Relaxed structures from a DFT study of AlClI2 adsorbed on Al-terminated NiAl(100)

They can include metastable forms and reference structures, such as a clean host or a free molecule. Learned potentials proposed many of the starting structures, and made any amorphous part.

A slab (Al49ClI2Ni36), relaxed in rev-vdW-DF2 with the first 48 atoms held:
88
Lattice="10.3862 0 0 -3.9947 9.5872 0 0 0 27.5" pbc="T T F"
Al 1.997 0.4 6
Al 5.992 1.198 6
Al -0.399 1.997 6
Al 3.595 2.796 6
Al 7.59 3.595 6
Al 1.198 4.394 6
Al 5.193 5.193 6
Al -1.198 5.992 6
Al 2.796 6.791 6
Al 6.791 7.59 6
Al 0.399 8.389 6
Al 4.394 9.188 6
Ni 0 0 7.44
Ni 3.995 0.799 7.44
Ni 7.989 1.598 7.44
Ni 1.598 2.397 7.44
Ni 5.593 3.196 7.44
Ni -0.799 3.995 7.44
Ni 3.196 4.794 7.44
Ni 7.19 5.593 7.44
Ni 0.799 6.392 7.44
Ni 4.794 7.19 7.44
Ni -1.598 7.989 7.44
Ni 2.397 8.788 7.44
Al 1.997 0.4 8.881
Al 5.992 1.198 8.881
Al -0.399 1.997 8.881
Al 3.595 2.796 8.881
Al 7.59 3.595 8.881
Al 1.198 4.394 8.881
Al 5.193 5.193 8.881
Al -1.198 5.992 8.881
Al 2.796 6.791 8.881
Al 6.791 7.59 8.881
Al 0.399 8.389 8.881
Al 4.394 9.188 8.881
Ni 0 0 10.321
Ni 3.995 0.799 10.321
Ni 7.989 1.598 10.321
Ni 1.598 2.397 10.321
Ni 5.593 3.196 10.321
Ni -0.799 3.995 10.321
Ni 3.196 4.794 10.321
Ni 7.19 5.593 10.321
Ni 0.799 6.392 10.321
Ni 4.794 7.19 10.321
Ni -1.598 7.989 10.321
Ni 2.397 8.788 10.321
Al 4.408 9.208 11.75
Al 1.997 0.381 11.755
Al 6.001 1.211 11.764
Al -0.401 1.995 11.774
Al 3.614 2.804 11.756
Al 7.573 3.588 11.755
Al 1.201 4.398 11.774
Al 5.183 5.18 11.764
Al -1.198 6.012 11.756
Al 2.782 6.769 11.752
Al 6.799 7.604 11.764
Al 0.391 8.375 11.764
Ni 4.763 7.209 13.147
Ni 2.427 8.767 13.147
Ni 3.992 0.8 13.189
Ni 1.611 2.391 13.174
Ni -0.809 4.005 13.173
Ni 7.192 5.591 13.188
Ni 0.002 0.022 13.272
Ni 8.008 1.608 13.27
Ni 3.176 4.781 13.277
Ni 0.796 6.368 13.277
Ni 5.595 3.195 13.365
Ni -1.599 7.992 13.364
Al 1.998 0.433 14.6
Al 6.007 1.136 14.58
Al 3.569 2.781 14.6
Al 7.621 3.609 14.599
Al 5.18 5.253 14.582
Al -1.203 5.963 14.6
Al 2.808 6.808 14.593
Al 6.728 7.58 14.581
Al 0.46 8.4 14.581
Al 4.383 9.171 14.59
Al -0.402 1.994 14.708
Al 1.199 4.395 14.713
Al 0.387 3.196 16.893
I 2.972 1.491 17.046
I 8.222 4.916 17.048
Cl 0.377 3.161 19.038

A slab (Al49ClI2Ni36), relaxed in rev-vdW-DF2 with the first 48 atoms held:
88
Lattice="10.3862 0 0 -3.9947 9.5872 0 0 0 27.5" pbc="T T F"
Al 1.997 0.4 6
Al 5.992 1.198 6
Al -0.399 1.997 6
Al 3.595 2.796 6
Al 7.59 3.595 6
Al 1.198 4.394 6
Al 5.193 5.193 6
Al -1.198 5.992 6
Al 2.796 6.791 6
Al 6.791 7.59 6
Al 0.399 8.389 6
Al 4.394 9.188 6
Ni 0 0 7.44
Ni 3.995 0.799 7.44
Ni 7.989 1.598 7.44
Ni 1.598 2.397 7.44
Ni 5.593 3.196 7.44
Ni -0.799 3.995 7.44
Ni 3.196 4.794 7.44
Ni 7.19 5.593 7.44
Ni 0.799 6.392 7.44
Ni 4.794 7.19 7.44
Ni -1.598 7.989 7.44
Ni 2.397 8.788 7.44
Al 1.997 0.4 8.881
Al 5.992 1.198 8.881
Al -0.399 1.997 8.881
Al 3.595 2.796 8.881
Al 7.59 3.595 8.881
Al 1.198 4.394 8.881
Al 5.193 5.193 8.881
Al -1.198 5.992 8.881
Al 2.796 6.791 8.881
Al 6.791 7.59 8.881
Al 0.399 8.389 8.881
Al 4.394 9.188 8.881
Ni 0 0 10.321
Ni 3.995 0.799 10.321
Ni 7.989 1.598 10.321
Ni 1.598 2.397 10.321
Ni 5.593 3.196 10.321
Ni -0.799 3.995 10.321
Ni 3.196 4.794 10.321
Ni 7.19 5.593 10.321
Ni 0.799 6.392 10.321
Ni 4.794 7.19 10.321
Ni -1.598 7.989 10.321
Ni 2.397 8.788 10.321
Al 1.994 0.407 11.769
Al 5.992 1.208 11.753
Al -0.391 2.001 11.772
Al 3.609 2.801 11.777
Al 7.601 3.598 11.763
Al 1.197 4.382 11.771
Al 5.184 5.193 11.778
Al -1.203 5.988 11.783
Al 2.788 6.782 11.761
Al 6.785 7.579 11.762
Al 0.398 8.378 11.755
Al 4.394 9.203 11.755
Ni 4.006 0.775 13.21
Ni 4.767 7.228 13.219
Ni -1.606 7.994 13.215
Ni 2.392 8.799 13.178
Ni 6.385 9.561 13.221
Ni 7.978 1.621 13.26
Ni 1.645 2.405 13.295
Ni 5.65 3.198 13.262
Ni -0.801 4.015 13.313
Ni 3.158 4.794 13.285
Ni 7.187 5.566 13.275
Ni 0.787 6.356 13.264
Al 2.007 0.378 14.615
Al 5.98 1.163 14.593
Al -0.38 1.961 14.56
Al 3.665 2.778 14.612
Al 5.16 5.222 14.595
Al 2.781 6.835 14.587
Al 6.773 7.582 14.604
Al 0.409 8.38 14.596
Al 4.376 9.209 14.608
Al 7.604 3.591 14.662
Al 1.195 4.379 14.665
Al -1.22 6.062 14.679
Al -1.141 5.681 17.184
I 7.521 3.52 17.388
I 1.287 4.358 17.39
Cl -1.375 6.824 18.962

A slab (Al49ClI2Ni36), relaxed in rev-vdW-DF2 with the first 48 atoms held:
88
Lattice="10.3862 0 0 -3.9947 9.5872 0 0 0 27.5" pbc="T T F"
Al 1.997 0.4 6
Al 5.992 1.198 6
Al -0.399 1.997 6
Al 3.595 2.796 6
Al 7.59 3.595 6
Al 1.198 4.394 6
Al 5.193 5.193 6
Al -1.198 5.992 6
Al 2.796 6.791 6
Al 6.791 7.59 6
Al 0.399 8.389 6
Al 4.394 9.188 6
Ni 0 0 7.44
Ni 3.995 0.799 7.44
Ni 7.989 1.598 7.44
Ni 1.598 2.397 7.44
Ni 5.593 3.196 7.44
Ni -0.799 3.995 7.44
Ni 3.196 4.794 7.44
Ni 7.19 5.593 7.44
Ni 0.799 6.392 7.44
Ni 4.794 7.19 7.44
Ni -1.598 7.989 7.44
Ni 2.397 8.788 7.44
Al 1.997 0.4 8.881
Al 5.992 1.198 8.881
Al -0.399 1.997 8.881
Al 3.595 2.796 8.881
Al 7.59 3.595 8.881
Al 1.198 4.394 8.881
Al 5.193 5.193 8.881
Al -1.198 5.992 8.881
Al 2.796 6.791 8.881
Al 6.791 7.59 8.881
Al 0.399 8.389 8.881
Al 4.394 9.188 8.881
Ni 0 0 10.321
Ni 3.995 0.799 10.321
Ni 7.989 1.598 10.321
Ni 1.598 2.397 10.321
Ni 5.593 3.196 10.321
Ni -0.799 3.995 10.321
Ni 3.196 4.794 10.321
Ni 7.19 5.593 10.321
Ni 0.799 6.392 10.321
Ni 4.794 7.19 10.321
Ni -1.598 7.989 10.321
Ni 2.397 8.788 10.321
Al 2.787 6.765 11.749
Al 4.415 9.207 11.749
Al 1.998 0.378 11.76
Al 5.996 1.215 11.767
Al -0.404 1.991 11.774
Al 3.615 2.804 11.76
Al 7.564 3.587 11.758
Al 1.203 4.401 11.775
Al 5.185 5.175 11.772
Al -1.2 6.019 11.758
Al 6.805 7.605 11.772
Al 0.386 8.378 11.767
Ni 4.771 7.206 13.144
Ni 2.43 8.766 13.126
Ni 3.987 0.804 13.195
Ni 1.61 2.389 13.156
Ni -0.82 4.009 13.16
Ni 7.194 5.59 13.201
Ni 0.013 0.018 13.293
Ni 7.996 1.6 13.266
Ni 3.184 4.774 13.294
Ni 0.799 6.384 13.267
Ni 5.579 3.188 13.394
Ni -1.596 8.005 13.394
Al 2.004 0.451 14.622
Al 6.006 1.123 14.593
Al 3.55 2.77 14.622
Al 7.621 3.602 14.598
Al 5.184 5.257 14.602
Al -1.193 5.96 14.598
Al 2.81 6.813 14.586
Al 6.728 7.574 14.602
Al 0.474 8.405 14.593
Al 4.379 9.166 14.586
Al -0.409 2 14.688
Al 1.192 4.401 14.688
Cl 2.871 1.548 16.593
Al 0.303 3.259 16.853
I 8.253 4.884 17.09
I 0.698 2.992 19.337

A slab (Al49ClI2Ni36), relaxed in rev-vdW-DF2 with the first 48 atoms held:
88
Lattice="10.3862 0 0 -3.9947 9.5872 0 0 0 27.5" pbc="T T F"
Al 1.997 0.4 6
Al 5.992 1.198 6
Al -0.399 1.997 6
Al 3.595 2.796 6
Al 7.59 3.595 6
Al 1.198 4.394 6
Al 5.193 5.193 6
Al -1.198 5.992 6
Al 2.796 6.791 6
Al 6.791 7.59 6
Al 0.399 8.389 6
Al 4.394 9.188 6
Ni 0 0 7.44
Ni 3.995 0.799 7.44
Ni 7.989 1.598 7.44
Ni 1.598 2.397 7.44
Ni 5.593 3.196 7.44
Ni -0.799 3.995 7.44
Ni 3.196 4.794 7.44
Ni 7.19 5.593 7.44
Ni 0.799 6.392 7.44
Ni 4.794 7.19 7.44
Ni -1.598 7.989 7.44
Ni 2.397 8.788 7.44
Al 1.997 0.4 8.881
Al 5.992 1.198 8.881
Al -0.399 1.997 8.881
Al 3.595 2.796 8.881
Al 7.59 3.595 8.881
Al 1.198 4.394 8.881
Al 5.193 5.193 8.881
Al -1.198 5.992 8.881
Al 2.796 6.791 8.881
Al 6.791 7.59 8.881
Al 0.399 8.389 8.881
Al 4.394 9.188 8.881
Ni 0 0 10.321
Ni 3.995 0.799 10.321
Ni 7.989 1.598 10.321
Ni 1.598 2.397 10.321
Ni 5.593 3.196 10.321
Ni -0.799 3.995 10.321
Ni 3.196 4.794 10.321
Ni 7.19 5.593 10.321
Ni 0.799 6.392 10.321
Ni 4.794 7.19 10.321
Ni -1.598 7.989 10.321
Ni 2.397 8.788 10.321
Al 2.009 0.403 11.771
Al 5.978 1.197 11.774
Al -0.408 1.993 11.754
Al 3.599 2.809 11.786
Al 7.581 3.584 11.763
Al 1.211 4.396 11.753
Al 5.196 5.179 11.783
Al -1.186 5.998 11.752
Al 2.796 6.799 11.762
Al 6.78 7.582 11.762
Al 0.398 8.4 11.767
Al 4.393 9.182 11.782
Ni 0.01 0 13.221
Ni 1.572 2.398 13.213
Ni -0.786 4.002 13.171
Ni 7.233 5.582 13.215
Ni -1.623 7.975 13.212
Ni 3.991 0.844 13.321
Ni 7.959 1.576 13.254
Ni 5.611 3.154 13.319
Ni 3.177 4.849 13.275
Ni 0.823 6.386 13.251
Ni 4.771 7.171 13.279
Ni 2.408 8.794 13.293
Al 0.354 8.38 14.547
Al 1.973 0.399 14.617
Al -0.417 2.009 14.592
Al 3.547 2.854 14.619
Al 7.648 3.602 14.59
Al 1.168 4.372 14.595
Al 5.235 5.177 14.604
Al -1.175 5.985 14.606
Al 6.795 7.569 14.602
Al 5.993 1.175 14.677
Al 2.782 6.81 14.664
Al 4.47 9.186 14.66
Cl 5.994 1.125 17.02
Al 3.897 9.289 17.113
I 2.632 6.839 17.394
I 9.085 0.271 19.247

A slab (Al49ClI2Ni36), relaxed in rev-vdW-DF2 with the first 48 atoms held:
88
Lattice="10.3862 0 0 -3.9947 9.5872 0 0 0 27.5" pbc="T T F"
Al 1.997 0.4 6
Al 5.992 1.198 6
Al -0.399 1.997 6
Al 3.595 2.796 6
Al 7.59 3.595 6
Al 1.198 4.394 6
Al 5.193 5.193 6
Al -1.198 5.992 6
Al 2.796 6.791 6
Al 6.791 7.59 6
Al 0.399 8.389 6
Al 4.394 9.188 6
Ni 0 0 7.44
Ni 3.995 0.799 7.44
Ni 7.989 1.598 7.44
Ni 1.598 2.397 7.44
Ni 5.593 3.196 7.44
Ni -0.799 3.995 7.44
Ni 3.196 4.794 7.44
Ni 7.19 5.593 7.44
Ni 0.799 6.392 7.44
Ni 4.794 7.19 7.44
Ni -1.598 7.989 7.44
Ni 2.397 8.788 7.44
Al 1.997 0.4 8.881
Al 5.992 1.198 8.881
Al -0.399 1.997 8.881
Al 3.595 2.796 8.881
Al 7.59 3.595 8.881
Al 1.198 4.394 8.881
Al 5.193 5.193 8.881
Al -1.198 5.992 8.881
Al 2.796 6.791 8.881
Al 6.791 7.59 8.881
Al 0.399 8.389 8.881
Al 4.394 9.188 8.881
Ni 0 0 10.321
Ni 3.995 0.799 10.321
Ni 7.989 1.598 10.321
Ni 1.598 2.397 10.321
Ni 5.593 3.196 10.321
Ni -0.799 3.995 10.321
Ni 3.196 4.794 10.321
Ni 7.19 5.593 10.321
Ni 0.799 6.392 10.321
Ni 4.794 7.19 10.321
Ni -1.598 7.989 10.321
Ni 2.397 8.788 10.321
Al 2.002 0.408 11.752
Al 5.98 1.201 11.763
Al -0.396 2.002 11.771
Al 3.612 2.799 11.771
Al 7.596 3.603 11.752
Al 1.193 4.386 11.766
Al 5.179 5.186 11.767
Al -1.202 6.009 11.771
Al 2.789 6.78 11.754
Al 6.798 7.58 11.763
Al 0.399 8.373 11.767
Al 4.402 9.2 11.757
Ni 7.953 1.627 13.249
Ni 4.785 7.197 13.179
Ni 2.407 8.783 13.18
Ni -3.953 9.565 13.249
Ni 3.976 0.755 13.267
Ni 1.649 2.39 13.279
Ni 5.654 3.214 13.258
Ni -0.825 4.04 13.279
Ni 3.147 4.797 13.283
Ni 7.157 5.559 13.267
Ni 0.821 6.347 13.283
Ni -1.605 8.053 13.258
Al -0.423 1.963 14.525
Al 5.983 1.159 14.596
Al 3.672 2.794 14.569
Al 1.176 4.361 14.647
Al 5.145 5.215 14.61
Al -1.23 6.062 14.569
Al 2.825 6.834 14.596
Al 6.758 7.566 14.596
Al 0.437 8.353 14.61
Al 4.398 9.194 14.588
Al 2.001 0.411 14.669
Al 7.599 3.603 14.67
Al -0.096 2.456 16.97
Cl 1.215 4.418 17.022
I 2.111 0.535 17.391
I 7.675 3.754 17.393
